HSE06 gives HgTe (mercury telluride) in Pnma a computed bandgap energy of 0.87 eV. When HgTe (zincblende, F-43m) is measured, the band gap is 0.0 eV (298 K, zero-gap, direct).
r2SCAN+U gives Cs3CuO3 (cesium copper oxide) in P-1 a net spin moment of 0.00 μB/atom.
r²SCAN predicts that SiO2 in P212121 has a calculated density of 2.22 g cm⁻³, a signed distance to the hull of all other phases (positive above) of 10 meV per atom and a crystal binding energy relative to isolated atoms of 6.46 eV atom⁻¹. Measurements on SiO2 (amorphous) find a cohesive energy of 1851.5 kJ/mol (298 K, enthalpy of atomisation from thermochemical data). Measurements on SiO2 (crystalline silica) find a density of 2.66 g/cm³.
PBEsol gives Mg2HfZr3N6 (magnesium hafnium zirconium nitride) in C2/m a volume per atom of 11.3 Å³ per atom.
r²SCAN predicts that the (102) surface plane of intermetallic Fe2NiPd in P4/mmm has a vacuum work function of 4.72 eV.
r2SCAN+U gives Li4CrVO6 (lithium chromium vanadium oxide) in C2 a shear modulus μ of 100 GPa and a modulus of elasticity of 240 GPa.
r2SCAN+rVV10 predicts that Rb3TlRe4Se10 (rubidium thallium rhenium selenide) in R3 has a calculated density of 6.23 g cm⁻³, a signed distance to the hull of all other phases (positive above) of 29 meV per atom and a crystal binding energy relative to isolated atoms of 4.26 eV atom⁻¹.
r²SCAN predicts that diamond-cubic Ge in Fd-3m has an a-axis lattice thermal conductivity at 300 K (r2SCAN, phonon BTE) of 62.39 W/(m K), a BTE-calculated b-direction phonon thermal conductivity κ_ph at 300 K in r2SCAN of 62.39 W/(m K), a c-axis phonon thermal conductivity κ_ph at T = 300 K (Boltzmann transport equation, r²SCAN meta-GGA) of 62.39 W/(m K), a thermal-conductivity-weighted median phonon mean free path at 300 K from r2SCAN BTE calculations of 355.3 nm, an isotope-pure κ_ph at T = 300 K, averaged over directions (BTE, r2SCAN) of 70.80 W/(m K) and a 4ph share of heat-carrying phonon scattering at T = 300 K in r2SCAN of 8 %. In the lab, it shows a thermal conductivity of 58.6 W/(m K) (diamond) and a thermal conductivity of 0.6 W/(cm K) (diamond, 300 K).
G0W0 from r2SCAN predicts that WTeSe in P6_3mc has an electron complexity factor (G0W0) of 3.8, an electron effective mass m* from single-shot GW along the axis of smallest mass of 0.53 m_e, a largest principal electron effective mass (G₀W₀) of 0.55 m_e, an assured electron complexity factor (G0W0) of 3.8 and an assured DOS mass m_d* for electrons from G₀W₀ of 1.30 m_e.
r²SCAN predicts that Ta2WC3 (tantalum tungsten carbide) in P6_3/mmc has a shear modulus μ of 215 GPa and a modulus of elasticity of 536 GPa.
r²SCAN gives the (100) surface plane of intermetallic TiTaRe2 in P4/mmm a γ_surf of 3.26 J m-2.
r2SCAN+rVV10 gives the (10-1) surface plane of K3AgAl4O8 (potassium silver aluminum oxide) in P2_1/c a γ_surf of 1.33 J m-2.
HSE06 predicts that Sm2O4 in P-3m1 (remark: 4f levels left out) has a computed bandgap energy of 4.53 eV.
r²SCAN gives HfZr5C6 (hafnium zirconium carbide) in C2/m a calculated density of 7.54 g cm⁻³, a signed distance to the hull of all other phases (positive above) of 2 meV per atom, a crystal binding energy relative to isolated atoms of 7.72 eV atom⁻¹ and a total DOS at the Fermi energy of 0.13 per eV per atom.
Ziman's formula (on r2SCAN's electron-phonon coupling, with PBEsol's spin-orbit correction) gives AcMg2Si2 (actinium magnesium silicide) in P4/mmm (spin-orbit: if heavy) a relative increase in electron-phonon resistivity with temperature at 300 K in r²SCAN (spin-orbit correction included, if any) of 0.378 % per K.
r²SCAN predicts that Cu2LiPSe4 in I-42m has a volume per atom of 21.2 Å³ per atom.
r2SCAN+rVV10 predicts that SrGe5P6Se18 in Pc has a formation energy of -0.32 eV atom⁻¹.
r2SCAN+rVV10 predicts that HgGeS in Cmc2_1 has a calculated density of 6.93 g cm⁻³, a signed distance to the hull of all other phases (positive above) of 67 meV per atom and a crystal binding energy relative to isolated atoms of 2.74 eV atom⁻¹.
r²SCAN gives SnSrTeO6 in P312 a lattice thermal conductivity along the most conductive direction at 300 K (BTE, r2SCAN) of 9.95 W/(m K).
Boltzmann equation in r2SCAN+U gives FeGeO3F in Amm2 (temperature: 300, grain: 20) (remark: without scattering by spins) an average lattice thermal conductivity at 300 K from the Boltzmann transport equation with r2SCAN+U of 11.66 W/(m K), a smallest principal value of the lattice thermal conductivity tensor at 300 K from the Boltzmann transport equation with r²SCAN+U of 5.35 W/(m K), a ratio of κ_ph along the most conductive direction to that along the least conductive (300 K, Boltzmann equation, r²SCAN+U) of 3.27 and a κ_l,avg at T = 300 K and grain size d = 20 nm from r²SCAN+U of 6.0 W/(m K).
r²SCAN gives Bi2Ti2O7 (bismuth titanium oxide) in Ima2 a calculated density of 7.25 g cm⁻³, a signed distance to the hull of all other phases (positive above) of 18 meV per atom and a crystal binding energy relative to isolated atoms of 5.49 eV atom⁻¹.
r²SCAN predicts that Ac2Ti2O7 (actinium titanium oxide) in Imma has a compression modulus of 176 GPa.
r²SCAN gives B19 IrMo a formation energy of -0.34 eV atom⁻¹.
r²SCAN predicts that brownmillerite Al2Ca2O5 (remark: without LO-TO splitting) has a highest optical phonon frequency at Γ of 824 cm-1.
Boltzmann equation in r2SCAN+rVV10 gives ZnTe2 (zinc telluride) in Pa-3 (temperature: 300) a mean ratio of phonon line width to phonon frequency at 300 K (DFT-BTE, r2SCAN) of 11.30 %.
r²SCAN predicts that Mg2Cu3Ge (magnesium copper germanide) in R-3m has a logarithmic moment ω_log of the Eliashberg spectral function at the r2SCAN level of 17.0 meV and a λ⟨ω²⟩ (r2SCAN) of 107 meV².
Boltzmann equation in PET-MAD, on a structure that the potential relaxed and DFT didn't predicts that ordered Sn0.5Ge0.5O2 in Cmmm (temperature: 300) has a relative weight of the Wigner coherence term in κ_lat at 300 K (BTE with an ML interatomic potential) of 0.72 %, a Γ_4ph/Γ_total of heat-carrying modes (300 K, BTE, ML potential) of 4.2 %, a phonon mean-free-path at a normalised accumulated thermal conductivity of 0.5 at 300 K (Peierls–Boltzmann equation, ML interatomic potential) of 64.1 nm, a κ_L along a at 300 K (MLIP, BTE) of 35.37 W/(m K), a lattice contribution to the thermal conductivity along b at 300 K (Boltzmann transport, ML interatomic potential) of 23.27 W/(m K) and a MLIP-based BTE lattice thermal conductivity along c at 300 K of 36.55 W/(m K).
r²SCAN gives Li2PdH3 (lithium palladium hydride) in Immm (spin-orbit: if heavy) a logarithmic average phonon frequency ω_log in r2SCAN, including any spin-orbit correction of 39.1 meV, a clean-limit London penetration depth (r2SCAN, with any spin-orbit correction) of 51 nm, an intrinsic coherence length ξ_0 (r²SCAN, SOC-corrected where applicable) of 43 nm, a relative spread of the superconducting gap over the Fermi surface (r2SCAN, with any SOC correction) of 107 % and an electron–phonon coupling constant times mean square phonon energy (r2SCAN, including any spin–orbit correction) of 3900 meV².
r2SCAN, for the best-conducting or the mean polarisation predicts that Sr2Y4Bi3O4Te in P4/mmm has a lowest plasmon energy (best-conducting or mean polarization) of 2.09 eV.
r2SCAN+rVV10 predicts that ZnSnN2 (zinc tin nitride) in Pmc2_1 has an a-axis lattice thermal conductivity at 300 K (r2SCAN, phonon BTE) of 64.85 W/(m K), a BTE-calculated b-direction phonon thermal conductivity κ_ph at 300 K in r2SCAN of 49.03 W/(m K), a c-axis phonon thermal conductivity κ_ph at T = 300 K (Boltzmann transport equation, r²SCAN meta-GGA) of 54.60 W/(m K), a thermal-conductivity-weighted median phonon mean free path at 300 K from r2SCAN BTE calculations of 217.4 nm, an isotope-pure κ_ph at T = 300 K, averaged over directions (BTE, r2SCAN) of 66.71 W/(m K) and a 4-phonon to total scattering rate ratio for heat-carrying modes (phonon BTE, r2SCAN, 300 K) of 6.0 %.
r2SCAN+rVV10 predicts that Ca3SnTe4 in Pm-3m has a calculated density of 4.87 g cm⁻³, a signed distance to the hull of all other phases (positive above) of 6 meV per atom and a crystal binding energy relative to isolated atoms of 4.03 eV atom⁻¹.
r2SCANh gives NiAg2TeO6 in R3 a computed minimum direct band gap of 2.03 eV, a calculated density of 6.74 g cm⁻³ and a signed distance to the hull of all other phases (positive above) of 48 meV per atom.